Computed values

When Al₅Cu₃Y₂ [Ibam, #72] is calculated with r2SCAN, the ΔHf is -0.48 eV/atom. When AuHf₄C₂As [P-6m2, #187] is calculated with r2SCAN, the resistivity–mean free path product along the worst axis is 127 ×10⁻¹⁶ Ω m². When AcLaTl₂S₄ [P2/m, #10] is calculated with r2SCAN+rVV10, the actinium 6d occupation number per atom is 1.8, the actinium 5f occupation number per atom is 0.5, the mean energy of the filled actinium 5f states measured from the valence band edge is -3.04 eV, the sulfur 3p occupation number per atom is 4.7 and the mean energy of the filled sulfur 3p states measured from the valence band edge is -1.96 eV. We ran r2SCAN on Zr₂PuLi₂Se₆ [C2/m, #12] and found that its plutonium 6d occupation number per atom is 2.1, its plutonium 5f occupation number per atom is 5.4, its centroid of the occupied Pu 5f PDOS (EF = 0) is -0.92 eV, its zirconium 4d occupation number per atom is 2.7, its selenium 4p occupation number per atom is 4.7 and its centroid of the occupied Se 4p PDOS (EF = 0) is -3.62 eV. When NiCuTl₂Cl₆ [I4/mmm, #139] is calculated with r2SCAN+U shifted to the HSE06 gap, the n(E ⊥ c) at 589 nm is 3.38 and the refractive index along the c axis at 589 nm is 2.34. We ran r2SCAN on Sn₂InY₅ [I4/mcm, #140] and found that its B0 is 57 GPa. When Np₂Cs₂O₇ [C2/m, #12] is calculated with r2SCAN, the cell volume per atom is 19.4 Å^3/atom. We ran r2SCAN on CrKSe₂ [R-3m, #166] and found that its DOS effective mass md* of the conduction band is 1.1 m₀, its effective density of states in the conduction band at 300 K is 2.8e+19 cm^-3, its E(next same-spin CB) − E(lowest CB) is 0.76 eV, its exchange splitting between the conduction band minima of the two spin channels is 0.74 eV, its effective mass (holes) is 1.8 m₀ and its effective hole mass for density of states calculations is 2.1 m₀. We ran r2SCAN+rVV10 on CuSbSe2 [Pm] and found that its elastic tensor component C11 is 33.6 GPa, its elastic tensor component C12 is 28.3 GPa, its elastic tensor component C13 is 21.5 GPa, its elastic tensor component C22 is 96.4 GPa, its elastic tensor component C23 is 30.4 GPa and its elastic tensor component C33 is 74.2 GPa. We ran r2SCAN on In₅Ag₅Ba₂ [Pmmm, #47] and found that its imaginary part of the interband dielectric function at 0.5 eV is 101, its imaginary part of the interband dielectric function at 0.75 eV is 50, its imaginary part of the interband dielectric function at 1 eV is 32, its imaginary part of the interband dielectric function at 1.25 eV is 27, its imaginary part of the interband dielectric function at 1.5 eV is 22 and its imaginary part of the interband dielectric function at 2 eV is 18. We ran r2SCAN on orthorhombic MgB₁₂C₂ and found that its shortest B–B bond length is 1.63 Å, its shortest B–C distance is 1.64 Å and its shortest Mg–C distance is 2.28 Å. When Ga₂Pd₄MgY [R-3m, #166] is calculated with r2SCAN, the spectral width of the indefinite-permittivity range is 0.00 eV and the average imaginary part of the interband relative permittivity (800–2500 nm) is 22. When Ag₂Sc₇Te₂ [Imm2, #44] is calculated with r2SCAN, the net spin magnetic moment including spin–orbit interaction is 2.11 μB per formula unit. We ran r2SCAN+rVV10 shifted to the HSE06 gap on MgCaSbI [R-3m, #166] and found that its calculated absorption threshold measured from the band-gap energy is 1.08 eV, its energy at which direct absorption first reaches 10 per micrometre is 3.26 eV, its optical absorption coefficient for vertical transitions at a wavelength of 589 nm is 0.00 per μm and its ideal solar cell efficiency η (thickness L = 0.5 μm, direct absorption) is 2.6 %. We ran r2SCAN on RhNiLaSbP [P4/nmm, #129] (remark: metallic, and in good metals electrons carry most of the heat) and found that its B/G is 2.13, its longitudinal sound velocity vL is 5.00 km s⁻¹, its shear sound velocity is 2.69 km s⁻¹, its average speed of sound is 3.00 km s⁻¹, its Debye temperature is 338 K and its κL,min is 0.82 W/(m K). We ran r2SCAN on Ni₂VP₃ [Pmc2₁, #26] and found that its cell volume per atom is 12.2 Å^3/atom. We ran r2SCAN+rVV10 on GaInAg₂Te₂Se₂ [C2, #5] and found that its B0 is 50 GPa. We ran r2SCAN on WNi3Rh4 [Pmma] and found that its tungsten 5d occupation number per atom is 4.8, its centroid of the occupied W 5d PDOS (EF = 0) is -3.63 eV, its nickel 3d occupation number per atom is 8.7, its centroid of the occupied Ni 3d PDOS (EF = 0) is -2.02 eV, its rhodium 4d occupation number per atom is 8.3 and its centroid of the occupied Rh 4d PDOS (EF = 0) is -3.18 eV. We ran r2SCAN on Al₂CuNi₄ [P2₁/m, #11] and found that its ħω_p is 4.40 eV, its Fermi velocity vF (rms) is 3.92 ×10⁵ m/s, its resistivity–mean free path product (ρλ) is 10.5 ×10⁻¹⁶ Ω m², its lowest Drude plasma frequency is 4.33 eV, its highest plasma frequency ωp in any direction is 4.48 eV and its resistivity–mean free path product along the best axis is 10.0 ×10⁻¹⁶ Ω m². When Fe₄YB₄ [P4₂/n, #86] is calculated with r2SCAN, the ΔHf is -0.35 eV/atom. When GaAgSrF₆ [P-31c, #163] is calculated with r2SCAN, the fluorine 2p occupation number per atom is 5.7 and the mean energy of the filled fluorine 2p states measured from the valence band edge is -3.65 eV. When IrNaRb₂H₆ [Fm-3m, #225] is calculated with r2SCAN, the shortest Ir–H distance is 1.69 Å, the shortest Na–H distance is 2.46 Å and the shortest Rb–H distance is 2.96 Å. We ran r2SCAN on NpSrNa₂F₈ [I-4m2, #119] and found that its cell volume per atom is 14.3 Å^3/atom. We ran r2SCAN on ScMg5Pd4 [P4/mmm] and found that its volume dependence of the magnetic moment, ∂ln m/∂ln V is 0.54 and its bulk modulus B is 82.4 GPa. We ran r2SCAN on HfZr2NiRu2Al3 [Amm2] and found that its bare conduction-electron plasma energy Ep is 3.31 eV, its minimum unscreened plasma energy over polarizations is 2.18 eV, its first (lowest) plasmon energy is 16.91 eV, its solar absorptance αs (opaque) is 42 %, its daylight transmission at 10 nm thickness is 19 % and its spectral width of the indefinite-permittivity range is 0.00 eV. When W₂Ta₃ [I4/mmm, #139] is calculated with r2SCAN, the Ta-5d N(EF) per eV per Ta atom is 0.65 and the W-5d N(EF) per eV per W atom is 0.85. We ran r2SCAN on GdKO₂ [R-3m, #166] and found that its hole effective mass in the ab plane is 2.5 m₀ and its hole effective mass along the c axis is 30 m₀. When Sr2LaCu3O7 [Pmmm] is calculated with r2SCAN, the elastic tensor component C44 is 57.3 GPa, the elastic tensor component C55 is 26.6 GPa and the elastic tensor component C66 is 75.9 GPa. We ran GW (G₀W₀@r2SCAN) on SnO₂ [Pbcn, #60] and found that its calculated band gap Eg is 3.47 eV. Measurements on SnO2 (tetragonal) find a band gap of 3.6 eV (bulk value). When ZnTaO3 [P-1] is calculated with r2SCAN, the B0 is 161 GPa. When La2IrZnIn [P21/m] is calculated with r2SCAN, the shortest Ir–Zn distance is 2.54 Å, the shortest Zn–In distance is 2.74 Å and the shortest La–Ir distance is 2.89 Å. We ran r2SCAN on GaNiMgSc [F-43m, #216] and found that its electronic density of states at the Fermi level N(EF) is 0.58 per eV per atom.